Computed values

## Ir4Si3As [Cmc2_1]
DFT (r2SCAN) results
RMS Fermi velocity vF,rms: 5.81 10⁵ m/s
plasma frequency along the a axis: 5.21 eV
plasma energy along the b direction: 1.90 eV
c-axis plasma energy ħω_p: 1.64 eV

## Cu2Si [Fm-3m]
DFT (r2SCAN) results
RMS Fermi velocity vF,rms: 11.19 10⁵ m/s

## Ag12Al17 [I-43m]
DFT (r2SCAN) results
RMS Fermi velocity vF,rms: 8.10 10⁵ m/s
plasma frequency along the a axis: 5.75 eV
plasma energy along the b direction: 5.75 eV
c-axis plasma energy ħω_p: 5.75 eV

## Ho2ZnIn3 [P3m1]
DFT (r2SCAN) results
RMS Fermi velocity vF,rms: 4.90 10⁵ m/s
ωp,mid/ωp,min: 2.5

## NiGa [P6/mmm]
DFT (r2SCAN) results
RMS Fermi velocity vF,rms: 6.82 10⁵ m/s
plasma frequency along the a axis: 3.10 eV
plasma energy along the b direction: 3.10 eV
c-axis plasma energy ħω_p: 8.67 eV

## PdAuAl2 [Fm-3m]
DFT (r2SCAN) results
RMS Fermi velocity vF,rms: 12.95 10⁵ m/s
plasma frequency along the a axis: 7.75 eV
plasma energy along the b direction: 7.75 eV
c-axis plasma energy ħω_p: 7.75 eV

## Mo2MnB2 [P4/mbm]
DFT (r2SCAN) results
RMS Fermi velocity vF,rms: 3.62 10⁵ m/s
plasma frequency along the a axis: 3.30 eV
plasma energy along the b direction: 3.30 eV
c-axis plasma energy ħω_p: 3.09 eV

## Sb5Te4 [P-3m1]
DFT (r2SCAN) results
RMS Fermi velocity vF,rms: 6.71 10⁵ m/s
plasma frequency along the a axis: 4.39 eV
plasma energy along the b direction: 4.39 eV
c-axis plasma energy ħω_p: 3.06 eV

## C14 Laves phase ZrRu2
DFT (r2SCAN) results
RMS Fermi velocity vF,rms: 2.37 10⁵ m/s
plasma frequency along the a axis: 2.61 eV
plasma energy along the b direction: 2.61 eV
c-axis plasma energy ħω_p: 3.38 eV

## V5PS3 [Cm]
DFT (r2SCAN) results
RMS Fermi velocity vF,rms: 1.89 10⁵ m/s
plasma frequency along the a axis: 1.65 eV
plasma energy along the b direction: 2.18 eV
c-axis plasma energy ħω_p: 1.54 eV

## ZnAl5Si [R3m]
DFT (r2SCAN) results
RMS Fermi velocity vF,rms: 12.47 10⁵ m/s
plasma frequency along the a axis: 9.82 eV
plasma energy along the b direction: 9.82 eV
c-axis plasma energy ħω_p: 9.59 eV

## CrB-type YSi [Cmcm]
DFT (r2SCAN) results
RMS Fermi velocity vF,rms: 5.10 10⁵ m/s
plasma frequency along the a axis: 2.09 eV
plasma energy along the b direction: 2.84 eV
c-axis plasma energy ħω_p: 5.63 eV